interstitial H in amorphous In2O3 (in cells of 150 atoms), mean over sites / HSE06 (remark: a learned potential made the glass; not checked against measurements; the RPA puts such levels lower in energy; some of its traps are shallow in r2SCAN, and may ionise in a larger cell) / transition level below conduction band (+1/-1) -1.33 eV / transition level below conduction band (+1/-1, after any downhill hop at each charge) -1.37 eV
interstitial O₂ in an amorphous In–Ga–Zn oxide with atomic ratio In:Ga:Zn = 5:1:3, at a site beside a void where it rests at charge 0 as a triplet O2 molecule, with O bonded to Zn at 2.18 Å, Zn at 2.28 Å, and O bonded to In at 2.60 Å / HSE06 (remark: a learned potential made the glass; not checked against measurements, and a related check on crystals missed; one site in one model) / transition level below conduction band (-1/-2) 0.20 eV
interstitial O in amorphous In-Ga-Zn oxide (In:Ga:Zn = 1:4:1), at a site where it rests at charge 0 as a peroxide ion, with O bonded to Ga at 1.94 Å, In at 2.22 Å, and O bonded to Ga at 1.93 Å, Ga at 2.27 Å / HSE06 (remark: a learned potential made the glass; not checked against measurements, and a related check on crystals missed; the RPA puts such levels lower in energy; one site in one model) / transition level below conduction band (0/-2) 1.68 eV
alpha-AlF3 (R-3c), interstitial Ru / r²SCAN with HSE06 band edges (remark: a lower state may be missing; less sure for a partly filled d or f shell; the host's gap may be too narrow) / transition level below conduction band (-1/-2) 0.88 eV
H_i in a-Sn-Zn-O (Sn:Zn = 1:2), S1 (154-atom structural model) / HISS (remark: a learned potential made the glass; not checked against measurements) / transition level below conduction band (+1/-1, between each charge's most stable site, counting only the hydride at -1) -0.54 eV / transition level below conduction band (+1/-1, between each charge's most stable site) -0.07 eV
substitutional fluorine impurity (F_O) in amorphous InGaZnO₄ prepared by melt quenching at 3 K/ps, site: O, original bonds: O–Ga 1.89 Å, O–Ga 1.89 Å, O–Ga 1.92 Å / HISS (remark: a learned potential made the glass; not checked against measurements; one site in one model; one of its charges may have a lower form; includes a lasting rearrangement of the glass) / transition level below conduction band (+1/-1) -0.49 eV
F on O's site in amorphous In-Ga oxide (In:Ga = 1:5), at an O site originally bonded to Ga at 1.89 Å, Ga at 1.93 Å, Ga at 2.06 Å, Ga at 2.28 Å / HISS (remark: a learned potential made the glass; not checked against measurements; one site in one model; one of its charges may have a lower form; includes a lasting rearrangement of the glass) / transition level below conduction band (+1/-1) -0.76 eV
interstitial O in amorphous In-Ga-Zn oxide (In:Ga:Zn = 1:2:1), at a site where it rests at charge 0 as a peroxide ion, with O bonded to Ga at 1.93 Å, Zn at 1.99 Å, and O bonded to Ga at 1.84 Å / HSE06 (relaxed in HSE06) (remark: a learned potential made the glass; not checked against measurements, and a related check on crystals missed; one site in one model) / transition level below conduction band (0/-1) 0.84 eV / transition level below conduction band (-1/-2) 1.54 eV / transition level above valence band (0/-2) 1.73 eV / transition level above valence band (0/-1) 2.08 eV / transition level above valence band (-1/-2) 1.38 eV